With LC-ωPBE-D3(BJ)/SMD//B3LYP-D4, we obtain for the aqueous cleavage of the Si-Si bond of SiF-Si at a corner of a ten-atom cage cut from silicon and capped with H, as on a (111) face (a cluster model of silicon) by F⁻ (3 extra explicit H2O, [etchant] = 1 M, associative pathway) (remark: this method missed its lab check; no saddle was found, so a constrained structure stands in for it) a ΔG(TS2, Si–Si cleavage) vs. separated reactants at 25 °C of 96.2 kJ/mol and a Gibbs energy of the third activated complex (Si-O bond forming) minus the summed Gibbs energies of the individual reactants at 25 °C of 103.5 kJ/mol.

With r²SCAN-D4/SMD//B3LYP-D4, we obtain for the aqueous cleavage of the Si-O bond of Si(OSi(OH)3)F2-OSi(OH)3 (a cluster model of SiO2) by water (neat H₂O, associative path, 3 added explicit H₂O) (remark: this method missed its lab check; in ωB97M-V/SMD it lies below a neighboring minimum, so is no barrier from that side) a free energy of the hydrogen-transfer transition state TS2 with respect to the isolated reactants at 25 °C of 14.1 kJ/mol.

Calculations on the aqueous reaction SiH2(SiH3)-OH + H3PO4 (Si–O cleavage, silicon cluster model) (3 extra explicit H2O, [etchant] = 1 M, associative pathway) with ωB97M-V/SMD//B3LYP-D4 (remark: this method missed its lab check; no saddle was found, so a constrained structure stands in for it) yield a ΔG‡(TS2) with respect to the separated reactants for Si–O bond scission at 25 °C of 31.7 kJ/mol.

With ωB97M-V/SMD//B3LYP-D4, we obtain for the aqueous oxidation of the Si-H bond of Si-H on the dimer of a nine-atom cage cut from Si(100) and capped with H (a cluster model of silicon) by HO2⁻ (1 M etchant, +3 explicit H2O, multi-step oxidation) (remark: this method missed its lab check; probably too high, as this functional overestimates saddles with a long O-O bond) a relative Gibbs energy of TS2 at 25 °C (forming H-O, breaking Si-H and O-O, transferring H, separated reactants = 0) of 88.0 kJ/mol.

With DLPNO-CCSD(T)/CBS//B3LYP-D4 plus ωB97M-V/SMD solvation, we obtain for acid hydrolysis of the Si–N bond in the silicon nitride cluster model Si(NH2)(OH)2-NHSiH3 by H3O⁺ in aqueous solution (3 extra explicit H2O, [etchant] = 1 M, associative pathway) (remark: this method missed its lab check; in ωB97M-V/SMD it lies below a neighboring minimum, so is no barrier from that side) a free energy of the hydrogen-transfer transition state TS2 with respect to the isolated reactants at 25 °C of 0.6 kJ/mol.

Calculations on the aqueous oxidation of the Si-H bond of Si(SiH3)(PH2)(OH)-H (a cluster model of silicon with phosphorus) by HO2⁻ (1 M etchant, +3 explicit H2O, multi-step oxidation) with ωB97M-V/C-PCM//B3LYP-D4 (remark: this method missed its lab check; probably too high, as this functional overestimates saddles with a long O-O bond) yield a relative Gibbs energy of TS2 at 25 °C (forming H-O, breaking Si-H and O-O, transferring H, separated reactants = 0) of 40.4 kJ/mol.

With ωB97M-V/C-PCM//B3LYP-D4, we obtain for the aqueous wet-etch step in which H3PO4 breaks the Si-Cl bond of Si(SiH3)3-Cl (a cluster model for silicon previously etched with a halogen) (3 extra explicit H2O, [etchant] = 1 M, associative pathway) (remark: this method missed its lab check; no saddle was found, so a constrained structure stands in for it) a ΔG‡(TS2) with respect to the separated reactants for Si–Cl bond scission at 25 °C of 54.3 kJ/mol.

Calculations on the NH3-assisted SiF3-N(SiH3)2 + H2O reaction (aqueous Si–N cleavage, silicon nitride cluster model) (3 extra explicit H2O, [etchant] = 1 M, associative pathway) with PBE0-D3(BJ)/SMD//B3LYP-D4 (remark: this method missed its lab check; in ωB97M-V/SMD it lies below a neighboring minimum, so is no barrier from that side) yield a free energy of the second transition state (2 hydrogen transfers) with respect to the isolated reactants at 25 °C of -4.1 kJ/mol.